DFT results

Q: What does DFT (PBEsol) give for an intermetallic CoPd3Ni3(11-20) slab [R3m] (6.5 Å thin film)?
A: The density of electronic states g(E) within roughly 0.2 eV on either side of the Fermi level is 1.488 states/eV per atom, the spin polarization ratio near the Fermi energy is -66.17 % and the largest on-site spin moment is 1.973 μ_B.

Task: estimate the DFT (PBEsol) result for a Mo2CSi(11-20) slab [P-6m2] (4.4 Å thin film).
Answer: density of electronic states g(E) within roughly 0.2 eV on either side of the Fermi level 0.704 states/eV per atom

Q: What does HSE06 hybrid DFT give for an ordered Hf0.5Zr2.5Ru2(110) slab [P4/mmm] (9.1 Å thin film)?
A: The density of electronic states g(E) within roughly 0.2 eV on either side of the Fermi level is 0.515 states/eV per atom.

Q: What does r2SCAN meta-GGA give for intermetallic Sr6Pt2Pd [P-31m]?
A: The density of electronic states g(E) within roughly 0.2 eV on either side of the Fermi level is 0.458 states/eV per atom.

Q: What does DFT (PBEsol) give for an intermetallic Ni2InSn2(100) slab [Pmmn] (8.8 Å thin film)?
A: The density of electronic states g(E) within roughly 0.2 eV on either side of the Fermi level is 0.456 states/eV per atom.

Task: estimate the HSE03 result for the (100) face of ytterbium iron germanide (YbFe4Ge2) [P4_2/mnm] (3.5 Å thin film).
Answer: density of electronic states g(E) within roughly 0.2 eV on either side of the Fermi level 0.451 states/eV per atom, spin polarization ratio near the Fermi energy 1.74 % and largest on-site spin moment 2.959 μ_B

Task: estimate the r2SCAN meta-GGA result for a NiPS(010) slab [P2_1/c] (5.5 Å thin film).
Answer: density of electronic states g(E) within roughly 0.2 eV on either side of the Fermi level 0.804 states/eV per atom

Task: estimate the HSE06 hybrid DFT result for an intermetallic TaW4Mo4(100) slab [I4/mmm] (14.2 Å thin film).
Answer: density of electronic states g(E) within roughly 0.2 eV on either side of the Fermi level 0.593 states/eV per atom

Task: estimate the BLYP result for the (11-20) surface of Ba6NiCu [P-31c] (7.6 Å film).
Answer: density of electronic states g(E) within roughly 0.2 eV on either side of the Fermi level 0.766 states/eV per atom

Task: estimate the HISS result for an intermetallic Ti2NiAu(110) slab [P4mm] (4.5 Å thin film).
Answer: density of electronic states g(E) within roughly 0.2 eV on either side of the Fermi level 0.423 states/eV per atom

Task: estimate the r2SCAN meta-GGA result for the (001) face of hafnium iron germanide (HfFeGe) [P4/nmm] (18.7 Å thin film).
Answer: density of electronic states g(E) within roughly 0.2 eV on either side of the Fermi level 0.417 states/eV per atom

Q: What does HSE06 hybrid DFT give for an intermetallic Ta5Mo4Co(110) slab [P4/mmm] (9.0 Å thin film)?
A: The density of electronic states g(E) within roughly 0.2 eV on either side of the Fermi level is 0.622 states/eV per atom.